Calculated properties

Ge(Ga)–N(i) in gallium(III) nitride (charge +1, spin 1/2, about C1 symmetry, nucleus: Ga with 4 N at 1.93 to 1.95 Å, 4.54 Å from the atom with the most spin) was studied in PBEsol on HSE06 geometries (remark: the isotropic part lacks core polarization), where its isotropic ⁶⁹Ga hyperfine coupling a equals 22.1 MHz and its axial ⁶⁹Ga hyperfine coupling b (A∥ = a + 2b) equals 3.03 MHz.